Task: estimate the HSE06 on r²SCAN geometries result for an O atom (bonded to 1 In and 2 Ga at 1.78 to 2.11 Å) in amorphous InGaZnO4 quenched at 270 K/ps (pristine structure from quench run 5) (remark: such values missed their lab check; a learned potential made the glass).
Answer: quadrupole coupling C_Q of ¹⁷O 5.45 MHz